Simulation summary

Task: estimate the r2SCAN+rVV10 result for a short-circuited HfN(111)/ZrO2(001)/HfN(111) capacitor with a polar Pca2_1 film and N-terminated electrodes (monodomain film 8 cation layers thick, rock-salt HfN strained into registry with it, atomically sharp interfaces, cubic fluorite taken as zero polarization, layer count starting next to the electrode that P points away from) (remark: not checked against measurements; an electrode reconstructed).
Answer: DOS(EF) of cation plane 7 0.00054 per eV per cation and DOS(EF) of cation plane 8 0.013 per eV per cation

Q: What does r2SCAN+rVV10 give for a shorted capacitor of wurtzite Zn0.67Mg0.33O (0001) between Au(111) electrodes (8 cation planes thick, ordered alloy with zigzag chains of the rarer cation, fcc Au strained to fit the film, abrupt single-domain model, planes counted from the interface that the polarization points away from) (remark: not checked against measurements; an electrode reconstructed)?
A: The DOS(EF) of cation plane 7 is 0.0024 per eV per cation and the DOS(EF) of cation plane 8 is 0.021 per eV per cation.

Q: What does r2SCAN+rVV10 give for a shorted capacitor of polar (Pca21) Hf0.5Zr0.5O2 (001) on Ti-ended TiN(111) and under Pd(111) (8 cation planes thick, ordered alloy, rock-salt TiN and fcc Pd strained to fit the film, abrupt single-domain model, polarization counted from cubic fluorite, polarized away from the top interface, planes counted from the interface that the polarization points away from) (remark: not checked against measurements; the top electrode is strained by up to 5.4%; the film became distorted at an interface)?
A: The DOS(EF) of cation plane 7 is 0.035 per eV per cation and the DOS(EF) of cation plane 8 is 0.30 per eV per cation.

Q: What does r2SCAN+rVV10 give for a shorted capacitor of polar (Pca21) Hf0.5Zr0.5O2 (111) between Ir(111) electrodes (10 cation planes thick, ordered alloy, fcc Ir strained to fit the film, abrupt single-domain model, polarization counted from cubic fluorite, planes counted from the interface that the polarization points away from) (remark: not checked against measurements)?
A: The DOS(EF) of cation plane 7 is 9.1e-06 per eV per cation, the DOS(EF) of cation plane 8 is 0.00020 per eV per cation, the DOS(EF) of cation plane 9 is 0.0041 per eV per cation and the DOS(EF) of cation plane 10 is 0.073 per eV per cation.